Computed values

tetragonal CuAl3P2Te2 in P-4m2
functional: HSE06
theoretical energy band gap: 1.35 eV